Relaxed structures from a DFT study of these cases:
- an O vacancy with added H near the interface of monoclinic HfO2(001) on amorphous SiO2
- an O vacancy near the interface of monoclinic HfO2(001) on amorphous SiO2

They can include metastable forms and reference structures, such as a clean host or a free molecule. Learned potentials proposed many of the starting structures, and made any amorphous part.

A periodic cell (HHf50O177Si39, charge +2, net moment 1 μB), relaxed in HSE06:
267
Lattice="11.4649 0 0 0.1224 11.5557 0 0 0 26.6217" pbc="T T T"
O 0.531 4.08 0.043
O 10.491 1.833 0.097
O 2.888 8.645 0.081
O 7.947 8.844 0.106
O 3.449 11.324 0.097
O 1.198 6.739 0.216
O 6.138 4.15 0.304
O 2.785 2.297 0.513
O 9.637 5.292 0.529
O 0.597 9.305 0.501
O 7.454 0.261 0.613
Hf 5.69 11.4 0.641
O 5.479 7.02 0.731
Hf 3.57 6.785 0.901
Hf 10.005 9.014 0.954
Hf 0.783 2.232 1.199
Hf 7.747 4.492 1.228
Hf 9.123 0.789 1.386
Hf 4.709 3.192 1.369
Hf 2.402 10.095 1.537
Hf 0.13 5.588 1.565
Hf 6.826 8.003 1.663
O 1.192 0.312 1.783
O 8.295 2.686 1.81
O 3.614 4.92 1.769
O 5.848 9.737 1.892
O 10.634 7.355 2.011
O 5.464 1.46 2.367
O 10.123 10.695 2.402
O 0.907 3.774 2.535
O 7.743 6.169 2.46
O 3.276 8.352 2.567
O 10.82 1.747 2.73
O 8.616 8.668 2.726
O 6.297 4.03 2.818
O 3.84 10.958 2.796
O 1.647 6.262 2.852
O 3.527 2.848 3.219
O 10.322 5.111 3.225
O 8.129 0.55 3.278
O 1.237 9.73 3.267
O 5.87 7.571 3.477
Hf 0.331 11.548 3.631
Hf 7.126 2.283 3.652
Hf 2.621 4.618 3.678
Hf 9.495 6.96 3.69
Hf 4.826 9.341 3.731
Hf 3.961 1.052 4.011
Hf 10.865 3.35 4.122
Hf 1.762 7.93 4.115
Hf 8.658 10.302 4.082
Hf 6.31 5.69 4.153
O 1.928 0.786 4.421
O 8.856 3.026 4.493
O 4.318 5.372 4.512
O 6.651 10.005 4.479
O 11.22 7.553 4.581
O 5.847 1.305 5.037
O 1.298 3.633 5.106
O 8.206 5.921 5.114
O 10.535 10.541 5.051
O 3.635 8.242 5.169
O 11.141 1.457 5.334
O 6.594 3.766 5.368
O 2.062 6.072 5.44
O 8.946 8.374 5.392
O 4.371 10.713 5.356
O 3.58 2.065 5.9
O 10.499 4.382 5.947
O 1.357 8.977 5.921
O 8.274 11.3 5.928
O 5.959 6.611 6.053
Hf 1.582 1.741 6.262
Hf 8.495 4.034 6.279
Hf 10.854 8.627 6.322
Hf 6.277 10.955 6.281
Hf 3.931 6.36 6.368
Hf 9.903 0.408 6.686
Hf 5.303 2.744 6.684
Hf 3.101 9.659 6.732
Hf 0.768 5.064 6.77
Hf 7.7 7.349 6.774
O 8.969 2.219 7.134
O 2.132 11.451 7.051
O 4.412 4.559 7.205
O 6.737 9.127 7.154
O 11.299 6.855 7.255
O 6.19 1.053 7.663
O 1.649 3.378 7.735
O 10.863 10.278 7.656
O 8.568 5.633 7.76
O 3.997 7.962 7.788
O 0.092 1.301 7.947
O 7.018 3.587 7.932
O 4.784 10.51 7.94
O 2.448 5.918 8.061
O 9.344 8.179 8.073
O 8.805 0.058 8.537
O 4.276 2.444 8.544
O 1.995 9.303 8.509
O 11.105 4.709 8.625
O 6.648 7.003 8.709
Hf 7.904 1.837 8.867
Hf 5.661 8.788 8.94
Hf 1.072 11.118 8.859
Hf 3.318 4.208 8.977
Hf 10.242 6.516 9.041
Hf 4.673 0.597 9.267
Hf 7.076 5.115 9.262
Hf 0.146 2.893 9.364
Hf 2.484 7.568 9.43
Hf 9.376 9.826 9.364
O 2.691 0.246 9.675
O 7.397 9.455 9.826
O 9.604 2.47 9.871
O 0.511 7.141 9.914
O 5.156 4.95 9.976
O 11.241 10.135 10.216
O 6.575 0.801 10.265
O 1.987 3.171 10.321
O 4.409 7.715 10.432
O 0.438 0.997 10.54
O 7.304 3.284 10.49
O 8.718 5.503 10.516
O 5.131 10.221 10.512
O 2.797 5.571 10.648
O 9.709 7.928 10.799
O 4.309 1.63 11.053
O 2.118 8.859 11.109
O 11.194 3.933 11.236
O 8.947 10.922 11.173
Hf 2.307 1.188 11.524
Hf 7.022 10.557 11.54
Hf 9.176 3.62 11.577
Hf 4.565 5.93 11.699
Hf 0.172 8.3 11.711
Hf 6.095 2.232 11.787
Hf 10.742 11.543 11.844
Hf 3.857 9.455 11.922
Hf 1.522 4.554 12.036
O 6.548 6.339 12.302
Hf 8.645 6.98 12.343
O 3.1 11.153 12.372
O 4.956 3.833 12.533
O 1.439 6.866 12.558
O 10.985 9.843 12.717
O 9.618 1.693 12.776
O 2.516 2.858 12.846
O 7.194 0.72 12.852
O 7.61 3.116 13.018
O 3.941 7.705 13.043
O 0.722 0.636 13.099
O 9.334 5.027 13.07
O 5.563 10.437 13.085
O 10.537 7.077 13.227
O 3.224 5.394 13.29
H 6.514 6.457 13.273
O 4.764 1.535 13.593
Si 8.232 1.745 13.644
Si 3.965 3.024 13.572
Si 2.644 6.884 13.63
O 0.455 4.735 13.667
Si 10.605 5.569 13.978
O 1.593 9.808 14.25
Si 5.198 11.548 14.238
O 8.094 7.22 14.262
Si 0.877 11.3 14.447
O 10.836 11.111 15.05
O 3.834 3.453 15.07
O 2.206 7.395 15.091
O 3.998 10.912 15.067
O 8.183 1.723 15.257
O 6.179 0.242 15.365
O 10.372 5.361 15.549
O 1.632 0.434 15.63
Si 1.567 8.82 15.556
O 8.941 9.293 15.602
Si 8.256 7.819 15.754
O 11.484 8.724 15.967
Si 10.361 9.906 16.043
Si 6.883 1.396 16.24
Si 2.959 11.107 16.282
O 5.968 2.733 16.409
O 6.786 7.89 16.384
Si 4.571 3.571 16.497
O 4.741 5.156 16.722
O 2.429 9.614 16.678
O 9.093 7.002 16.896
Si 10.268 5.907 17.078
O 3.476 0.337 17.517
O 3.518 2.976 17.546
O 0.198 6.59 17.517
O 10.293 10.484 17.522
O 4.597 7.705 17.617
O 7.195 0.788 17.695
Si 6.097 8.322 17.773
Si 4.217 6.149 17.904
O 6.329 9.907 17.862
O 2.642 6.014 18.122
O 10.002 4.777 18.237
Si 3.087 1.667 18.377
O 1.514 1.62 18.687
Si 7.031 11.087 18.719
Si 1.225 6.421 18.755
Si 10.073 10.647 19.106
O 5.026 5.641 19.2
O 6.678 7.682 19.153
O 8.47 10.701 19.362
O 10.71 0.43 19.557
O 1.358 7.789 19.578
O 3.984 1.704 19.695
Si 10.73 4.436 19.689
O 0.65 5.269 19.722
Si 0.408 1.496 19.875
O 11.095 2.896 19.936
O 10.761 9.412 19.896
O 5.948 11.372 19.873
Si 6.166 6.421 20.028
O 7.408 5.454 20.318
Si 0.744 8.961 20.478
O 1.817 10.183 20.455
Si 4.832 0.777 20.7
O 9.813 4.86 20.949
O 1.216 1.056 21.23
O 5.46 6.811 21.442
O 5.859 1.709 21.507
O 3.693 -0.001 21.583
Si 8.341 5.009 21.559
Si 2.206 11.273 21.604
O 5.239 4.189 21.97
O 0.569 8.498 22.026
O 7.762 3.592 22.149
Si 6.263 2.997 22.364
Si 5.037 5.695 22.534
O 8.303 6.183 22.698
O 1.712 10.624 23.029
O 3.543 5.808 23.075
Si 0.756 9.335 23.394
O 5.992 5.843 23.832
O 6.061 2.473 23.895
Si 7.391 6.595 23.983
O 10.783 9.793 23.954
O 10.143 0.686 24.324
O 7.128 8.159 24.252
O 11.239 2.976 24.409
O 1.703 4.68 24.351
Si 3.219 5.162 24.528
O 8.286 10.408 24.493
O 3.53 1.419 24.583
O 1.343 8.402 24.582
O 10.702 5.488 24.757
Si 9.815 10.755 24.79
Si 4.806 2.423 24.883
O 4.129 3.876 24.927
Si 0.33 4.351 25.051
Si 11.094 1.607 25.197
O 8.133 6.015 25.313
Si 7.285 9.404 25.28
O 1.13 1.085 25.693
O 3.455 6.207 25.682
O 5.951 10.183 25.709
Si 9.675 6.197 25.771
Si 2.769 1.094 25.974
O 10.143 7.7 26.019
Si 1.39 8.213 26.176
O 5.204 1.82 26.362
O 9.975 10.759 26.415

A periodic cell (HHf50O177Si39, net moment 1 μB), relaxed in HSE06:
267
Lattice="11.4649 0 0 0.1224 11.5557 0 0 0 26.6217" pbc="T T T"
O 10.485 1.821 0.105
O 0.515 4.072 0.052
O 2.87 8.638 0.088
O 7.929 8.829 0.105
O 3.441 11.315 0.095
O 1.179 6.726 0.211
O 6.139 4.144 0.304
O 2.768 2.289 0.512
O 9.619 5.289 0.522
O 0.579 9.294 0.51
O 7.447 0.248 0.621
Hf 5.678 11.396 0.669
O 5.45 7.008 0.758
Hf 3.541 6.776 0.931
Hf 9.986 9.008 0.97
Hf 0.771 2.221 1.22
Hf 7.738 4.484 1.246
Hf 9.11 0.786 1.409
Hf 4.707 3.188 1.387
Hf 0.114 5.58 1.582
Hf 2.389 10.088 1.554
Hf 6.808 7.992 1.68
O 1.179 0.304 1.78
O 8.293 2.682 1.815
O 3.593 4.9 1.75
O 5.829 9.726 1.882
O 10.617 7.348 2.007
O 5.453 1.443 2.364
O 10.109 10.686 2.399
O 0.89 3.768 2.537
O 7.726 6.162 2.462
O 3.265 8.343 2.568
O 10.807 1.737 2.738
O 8.602 8.664 2.722
O 6.282 4.016 2.819
O 1.645 6.259 2.837
O 3.831 10.951 2.789
O 3.523 2.848 3.218
O 10.304 5.107 3.22
O 8.129 0.555 3.286
O 1.226 9.726 3.272
O 5.879 7.583 3.497
Hf 7.121 2.285 3.681
Hf 2.602 4.613 3.694
Hf 9.479 6.962 3.709
Hf 4.816 9.343 3.749
Hf 0.316 11.546 3.656
Hf 3.944 1.046 4.024
Hf 10.847 3.348 4.148
Hf 1.751 7.924 4.137
Hf 8.646 10.299 4.105
Hf 6.296 5.683 4.172
O 1.91 0.782 4.409
O 6.633 10.043 4.45
O 8.841 3.02 4.508
O 4.298 5.399 4.47
O 11.208 7.544 4.582
O 5.839 1.311 5.039
O 1.285 3.638 5.091
O 8.198 5.931 5.112
O 10.525 10.553 5.055
O 3.623 8.248 5.164
O 11.132 1.468 5.346
O 4.354 10.717 5.35
O 6.586 3.772 5.366
O 2.047 6.077 5.43
O 8.938 8.387 5.372
O 3.564 2.042 5.876
O 10.477 4.394 5.937
O 1.343 8.973 5.925
O 8.259 11.298 5.937
O 5.94 6.569 6.056
Hf 1.571 1.737 6.283
Hf 8.469 4.032 6.326
Hf 10.835 8.626 6.347
Hf 6.255 10.968 6.292
Hf 3.91 6.351 6.381
Hf 9.877 0.428 6.732
Hf 5.284 2.743 6.701
Hf 0.741 5.069 6.789
Hf 7.683 7.348 6.78
Hf 3.086 9.652 6.755
O 4.319 4.516 7.113
O 6.677 9.114 7.06
O 2.12 11.446 7.052
O 8.959 2.242 7.164
O 11.31 6.875 7.273
O 6.182 1.042 7.683
O 1.593 3.359 7.695
O 10.849 10.274 7.663
O 8.561 5.633 7.76
O 3.981 7.951 7.773
O 6.983 3.583 7.946
O 4.762 10.527 7.931
O 0.077 1.28 7.961
O 9.331 8.182 8.036
O 2.428 5.902 8.067
O 8.822 0.106 8.55
O 4.215 2.414 8.481
O 1.996 9.296 8.531
O 11.075 4.707 8.595
O 6.67 7.054 8.667
Hf 7.849 1.863 8.941
Hf 5.676 8.835 8.917
Hf 1.092 11.13 8.896
Hf 3.287 4.188 8.978
Hf 10.21 6.525 9.081
Hf 4.673 0.617 9.303
Hf 7.075 5.162 9.317
Hf 0.08 2.894 9.359
Hf 9.395 9.838 9.36
Hf 2.491 7.544 9.468
O 7.386 9.62 9.648
O 2.683 0.282 9.69
O 5.09 4.893 9.747
O 9.565 2.453 9.899
O 0.542 7.023 9.966
O 11.287 10.147 10.221
O 6.521 0.865 10.337
O 1.907 3.239 10.274
O 4.467 7.767 10.377
O 7.265 3.336 10.543
O 8.786 5.51 10.498
O 5.125 10.239 10.515
O 0.451 1.03 10.577
O 2.892 5.592 10.696
O 9.744 7.949 10.713
O 4.229 1.785 10.984
O 2.133 8.78 11.137
O 11.119 3.977 11.183
O 8.991 10.897 11.151
Hf 4.88 6.002 11.461
Hf 2.329 1.254 11.574
Hf 9.088 3.627 11.602
Hf 7.058 10.441 11.58
Hf 0.148 8.253 11.72
Hf 1.387 4.662 11.924
Hf 3.896 9.442 11.937
Hf 10.763 11.532 11.852
Hf 5.966 2.168 11.955
O 7.401 8.606 12.146
H 6.705 6.055 12.296
O 3.061 11.132 12.29
Hf 8.481 7.017 12.388
O 4.955 4.018 12.516
O 1.48 6.807 12.598
O 11.026 9.825 12.726
O 9.64 1.668 12.784
O 2.483 3.056 12.775
O 7.276 0.565 12.89
O 4 7.589 12.984
O 0.739 0.673 13.146
O 7.571 3.008 13.059
O 9.261 4.947 13.124
O 10.521 7.017 13.125
O 5.514 10.313 13.114
O 4.883 1.36 13.468
Si 8.251 1.644 13.642
Si 3.718 3.779 13.556
O 0.386 4.695 13.617
Si 2.706 6.863 13.642
O 3.125 5.298 13.669
Si 10.545 5.541 13.943
Si 5.232 11.497 14.216
O 1.618 9.85 14.276
O 8.236 7.085 14.372
Si 0.894 11.331 14.48
O 3.966 3.246 15.011
O 2.281 7.449 15.083
O 3.999 10.918 15.073
O 10.849 11.101 15.071
O 8.215 1.631 15.266
O 6.187 0.139 15.407
O 10.412 5.389 15.55
Si 1.603 8.839 15.556
O 1.63 0.441 15.694
O 8.967 9.257 15.653
Si 8.318 7.761 15.807
O 11.519 8.705 15.968
Si 10.391 9.882 16.049
Si 6.914 1.304 16.233
Si 2.982 11.104 16.288
O 6.837 7.837 16.419
O 6.024 2.655 16.47
Si 4.621 3.473 16.457
O 4.729 5.075 16.663
O 2.444 9.616 16.706
O 9.149 6.994 16.998
Si 10.32 5.89 17.082
O 3.538 2.925 17.512
O 0.259 6.554 17.536
O 10.341 10.46 17.537
O 3.499 0.292 17.556
O 4.626 7.626 17.608
O 7.251 0.714 17.702
Si 6.118 8.266 17.78
Si 4.253 6.063 17.864
O 6.33 9.85 17.904
O 10.06 4.743 18.242
O 2.687 5.944 18.16
Si 3.118 1.638 18.376
O 1.544 1.61 18.71
Si 7.064 11.034 18.725
Si 1.272 6.38 18.775
O 5.092 5.538 19.14
Si 10.106 10.612 19.112
O 6.685 7.632 19.171
O 8.503 10.64 19.38
O 10.735 0.401 19.578
O 1.412 7.75 19.601
O 4.02 1.695 19.698
Si 10.759 4.411 19.701
O 0.679 5.246 19.758
Si 0.434 1.47 19.886
O 10.806 9.381 19.903
O 5.99 11.352 19.887
O 11.119 2.87 19.964
Si 6.173 6.352 20.008
O 7.42 5.402 20.329
Si 0.787 8.93 20.484
O 1.858 10.154 20.465
Si 4.866 0.76 20.696
O 9.828 4.831 20.958
O 1.242 1.028 21.242
O 5.424 6.748 21.399
O 5.892 1.686 21.518
Si 8.357 4.989 21.572
Si 2.24 11.249 21.61
O 3.847 11.539 21.583
O 5.233 4.149 21.981
O 0.599 8.479 22.034
O 7.77 3.583 22.187
Si 6.272 2.975 22.385
Si 5.025 5.661 22.526
O 8.31 6.187 22.686
O 1.743 10.602 23.035
O 3.538 5.788 23.081
Si 0.767 9.326 23.4
O 5.997 5.838 23.805
O 6.057 2.453 23.912
O 10.79 9.804 23.93
Si 7.391 6.6 23.972
O 7.109 8.159 24.246
O 10.13 0.683 24.33
O 11.233 2.968 24.418
O 1.699 4.67 24.365
Si 3.213 5.16 24.546
O 8.289 10.386 24.485
O 3.521 1.419 24.59
O 1.333 8.395 24.594
O 10.698 5.482 24.758
Si 9.815 10.744 24.79
Si 4.798 2.417 24.9
O 4.133 3.875 24.925
Si 0.323 4.344 25.065
Si 11.086 1.597 25.208
O 8.132 6.015 25.293
Si 7.274 9.402 25.287
O 1.121 1.063 25.68
O 3.449 6.213 25.689
O 5.947 10.193 25.705
Si 9.669 6.197 25.771
Si 2.756 1.084 25.982
O 10.131 7.701 26.01
Si 1.373 8.206 26.191
O 5.196 1.818 26.372
O 9.972 10.742 26.409

A periodic cell (HHf50O177Si39, charge -1), relaxed in HSE06:
267
Lattice="11.4649 0 0 0.1224 11.5557 0 0 0 26.6217" pbc="T T T"
O 0.519 4.063 0.044
O 10.495 1.809 0.095
O 2.878 8.632 0.078
O 7.937 8.828 0.09
O 3.453 11.307 0.091
O 1.19 6.717 0.208
O 6.149 4.141 0.292
O 2.77 2.283 0.495
O 9.626 5.28 0.511
O 0.586 9.286 0.5
O 7.456 0.251 0.589
O 5.459 7.022 0.71
Hf 5.689 11.397 0.668
Hf 3.558 6.774 0.925
Hf 9.993 8.999 0.967
Hf 0.777 2.209 1.219
Hf 7.747 4.476 1.239
Hf 9.114 0.778 1.402
Hf 4.717 3.182 1.382
Hf 0.124 5.569 1.582
Hf 2.394 10.075 1.557
O 3.614 4.902 1.745
Hf 6.81 7.989 1.666
O 1.189 0.295 1.773
O 8.307 2.674 1.804
O 5.841 9.729 1.875
O 10.636 7.345 2.003
O 5.456 1.428 2.342
O 7.724 6.158 2.436
O 10.115 10.675 2.385
O 0.897 3.756 2.526
O 3.266 8.329 2.559
O 10.813 1.723 2.729
O 8.608 8.652 2.697
O 6.289 3.996 2.806
O 1.647 6.24 2.846
O 3.834 10.936 2.789
O 3.525 2.835 3.195
O 10.299 5.091 3.191
O 8.12 0.54 3.255
O 1.225 9.71 3.263
O 5.856 7.564 3.454
Hf 7.136 2.277 3.68
Hf 2.613 4.601 3.699
Hf 9.487 6.953 3.701
Hf 0.323 11.539 3.659
Hf 4.819 9.335 3.751
Hf 3.95 1.04 4.022
Hf 10.858 3.343 4.145
Hf 1.754 7.911 4.148
Hf 8.653 10.288 4.097
Hf 6.298 5.677 4.159
O 1.92 0.769 4.399
O 6.64 10.008 4.45
O 8.855 2.999 4.503
O 4.308 5.358 4.479
O 11.217 7.495 4.604
O 5.844 1.31 5.018
O 10.529 10.547 5.041
O 1.296 3.63 5.072
O 8.198 5.93 5.074
O 3.627 8.243 5.16
O 11.145 1.462 5.338
O 8.951 8.389 5.329
O 6.605 3.769 5.358
O 2.073 6.07 5.445
O 4.366 10.707 5.351
O 3.574 2.054 5.859
O 10.492 4.422 5.899
O 1.346 8.974 5.914
O 8.257 11.324 5.887
O 5.935 6.609 5.994
Hf 1.58 1.726 6.285
Hf 8.486 4.027 6.325
Hf 6.261 10.965 6.292
Hf 3.93 6.348 6.395
Hf 10.838 8.604 6.359
Hf 9.872 0.413 6.734
Hf 5.298 2.742 6.701
Hf 0.763 5.045 6.801
Hf 7.687 7.359 6.753
Hf 3.087 9.625 6.775
O 2.149 11.437 7.047
O 6.72 9.153 7.093
O 8.997 2.249 7.172
O 4.389 4.539 7.152
O 11.411 6.903 7.353
O 10.851 10.258 7.644
O 6.171 1.038 7.663
O 1.6 3.332 7.657
O 8.558 5.65 7.694
O 3.987 7.937 7.778
O 7.004 3.569 7.938
O 4.764 10.513 7.941
O 0.08 1.25 7.957
O 9.322 8.167 7.959
O 2.458 5.869 8.111
O 8.756 0.069 8.489
O 4.223 2.418 8.469
O 11.055 4.659 8.521
O 1.981 9.256 8.542
O 6.622 7.035 8.563
Hf 7.855 1.852 8.948
Hf 5.678 8.827 8.932
Hf 1.124 11.127 8.895
Hf 3.383 4.211 9.034
Hf 10.233 6.494 9.083
Hf 4.673 0.616 9.308
Hf 0.072 2.886 9.337
Hf 7.095 5.19 9.292
Hf 9.414 9.809 9.352
Hf 2.493 7.48 9.549
O 2.689 0.285 9.708
O 7.412 9.464 9.776
O 9.556 2.386 9.928
O 5.136 4.892 9.851
O 1.884 3.374 10.22
O 0.603 6.619 10.233
O 11.259 10.31 10.19
O 6.503 0.884 10.326
O 8.883 5.381 10.308
O 4.442 7.809 10.399
O 7.26 3.345 10.542
O 9.979 8.044 10.467
O 5.145 10.262 10.515
O 0.492 1.124 10.596
O 2.987 5.673 10.783
H 6.683 6.343 10.858
O 4.206 1.829 10.962
O 11.067 3.959 11.134
O 2.027 8.783 11.118
O 8.978 10.982 11.092
Hf 2.318 1.337 11.601
Hf 9.066 3.686 11.565
Hf 4.971 6.042 11.641
Hf 7.105 10.428 11.625
Hf 1.274 4.874 11.739
Hf 10.624 0.061 11.814
Hf 11.525 8.257 11.807
Hf 3.823 9.499 11.889
Hf 5.943 2.192 11.95
O 3.017 11.188 12.301
O 4.907 3.984 12.503
O 7.747 8.793 12.49
O 2.397 3.18 12.712
O 1.407 6.905 12.728
O 11.001 9.898 12.698
O 9.629 1.714 12.8
O 7.266 0.592 12.883
O 3.902 7.745 12.998
O 7.547 3.045 13.05
O 6.314 6.298 13.081
Hf 8.097 7.021 13.144
O 5.488 10.303 13.086
O 0.706 0.698 13.163
O 9.159 5.051 13.173
O 10.375 7.122 13.324
O 4.858 1.348 13.453
Si 3.633 3.848 13.513
O 0.337 4.763 13.498
Si 8.231 1.685 13.63
O 3.221 5.421 13.651
Si 2.685 6.945 13.697
Si 10.524 5.577 13.948
Si 5.207 11.484 14.188
O 1.574 9.839 14.3
Si 0.852 11.33 14.476
O 3.845 3.27 14.97
O 3.975 10.918 15.058
O 10.818 11.092 15.09
O 2.29 7.465 15.173
O 8.168 1.667 15.257
O 6.172 0.115 15.378
O 10.42 5.321 15.556
Si 1.589 8.856 15.604
O 1.603 0.447 15.686
Si 8.349 7.7 15.807
O 8.955 9.25 15.783
O 11.514 8.72 16.048
Si 10.382 9.896 16.103
Si 6.86 1.307 16.195
Si 2.965 11.126 16.272
O 5.928 2.634 16.412
Si 4.537 3.474 16.401
O 6.864 7.765 16.462
O 4.682 5.071 16.635
O 2.438 9.651 16.735
O 9.18 6.946 17.044
Si 10.344 5.84 17.087
O 3.499 0.322 17.531
O 3.472 2.945 17.494
O 0.301 6.486 17.513
O 4.629 7.624 17.616
O 10.386 10.534 17.573
O 7.206 0.736 17.674
Si 6.126 8.259 17.785
Si 4.265 6.057 17.855
O 6.331 9.847 17.874
O 2.715 5.939 18.228
O 10.093 4.701 18.261
Si 3.096 1.649 18.363
O 1.528 1.581 18.728
Si 7.046 11.045 18.689
Si 1.281 6.378 18.782
O 5.148 5.522 19.099
Si 10.093 10.646 19.137
O 6.674 7.666 19.205
O 8.484 10.671 19.361
O 1.378 7.778 19.566
O 10.707 0.426 19.658
O 4.009 1.711 19.682
Si 10.78 4.414 19.729
O 0.682 5.274 19.797
Si 0.438 1.47 19.924
O 10.778 9.405 19.931
O 5.968 11.352 19.853
O 11.161 2.885 20.021
Si 6.182 6.357 20.002
O 7.435 5.419 20.333
Si 0.769 8.942 20.477
O 1.844 10.164 20.46
Si 4.86 0.767 20.668
O 9.834 4.832 20.977
O 1.257 1.029 21.274
O 5.404 6.733 21.383
O 5.896 1.686 21.489
Si 8.361 4.993 21.578
Si 2.249 11.242 21.613
O 3.854 11.537 21.565
O 5.225 4.139 21.971
O 0.608 8.47 22.025
O 7.765 3.585 22.181
Si 6.268 2.968 22.37
Si 5.019 5.651 22.517
O 8.314 6.19 22.691
O 1.767 10.58 23.035
O 3.533 5.782 23.073
Si 0.779 9.311 23.395
O 5.998 5.831 23.791
O 6.053 2.436 23.892
O 10.802 9.797 23.917
Si 7.387 6.598 23.973
O 7.1 8.156 24.24
O 10.137 0.673 24.319
O 11.24 2.955 24.41
O 1.696 4.663 24.353
Si 3.21 5.152 24.538
O 8.299 10.373 24.466
O 3.523 1.405 24.58
O 1.338 8.376 24.587
O 10.694 5.467 24.747
Si 9.823 10.732 24.78
Si 4.798 2.407 24.887
O 4.134 3.866 24.9
Si 0.322 4.333 25.06
Si 11.095 1.582 25.201
O 8.131 6.013 25.29
Si 7.277 9.402 25.279
O 1.128 1.04 25.663
O 3.449 6.2 25.681
O 5.952 10.197 25.691
Si 9.673 6.189 25.765
Si 2.761 1.071 25.976
O 10.138 7.692 26
Si 1.382 8.195 26.188
O 5.2 1.817 26.359
O 9.981 10.729 26.395
